Computed values

crystal	system	theory	remark	result
amorphous HfO2 with 6.7 OH per nm²	Si2H6 adsorbed, 1.19 nm² cell	r2SCAN+rVV10	one patch of a glass that a learned potential made	dipole moment change per cell upon adsorption (positive end outward = positive) 0.04 e Å; zero-point energy (ZPE) contribution to the adsorption energy 0.03 eV; adsorption entropy ΔS_ads at 250 °C and 1 bar, harmonic approximation -133 J/(mol K)
amorphous SiO2 with 4.1 OH per nm²	reaction O-H* + RuCpEt(CO)2 → O-RuEt(CO)2* + CpH (RuCpEt(CO)2 = dicarbonyl(cyclopentadienyl)(ethyl)ruthenium) at a full inhibitor layer of bis(dimethylamino)dimethylsilane (bound by SiMe2(NMe2)2 + H* → SiC4H12N* + C2H7N; 2.1 per nm²), 1.45 nm² cell, gas at 10 Pa	transition-state theory on ωB97M-V//r2SCAN+rVV10	not checked against measurements; an unconfirmed saddle; one patch of a glass that a learned potential made; the separated products may be too high; the slab has a lower form; with estimated vibrations	log10 of the net rate per site in s⁻¹ at 150 °C, ignoring competing reactions -21.0; log10 of the net rate per site in s⁻¹ at 250 °C, ignoring competing reactions -17.4; log10 of the net rate per site in s⁻¹ at 350 °C, ignoring competing reactions -14.9
clean TiN(100) surface	reaction [C6H6N]* + ZnEt2 → Et* + [C6H6N]ZnEt (ZnEt2 = diethylzinc) at a full inhibitor layer of aniline (bound by aniline → C6H6N* + ½ H2; 4.5 per nm²), A = 1.78 nm² per cell	r2SCAN+rVV10	not checked against measurements; from a constrained structure, not a true saddle	ETS − E(separated reactants) 1.41 eV; activation barrier from the adsorbed state 1.92 eV
bare W(110)	reaction TaCl5 → TaCl4* + Cl* at a full inhibitor layer of butanethiol (bound by BuSH → C4H9S* + ½ H2; 6.1 per nm²), 1.48 nm² cell, gas at 10 Pa	transition-state theory on r2SCAN+rVV10	not checked against measurements; a higher saddle may lie on the way; an unconfirmed saddle; the inhibitors move aside, over an unknown barrier; with estimated vibrations	log10(ν / s⁻¹) of the reaction out of the adsorbed state at 400 °C 12.1; log k (base 10, k in s⁻¹) for the surface reaction from the adsorbed state at 400 °C -9.4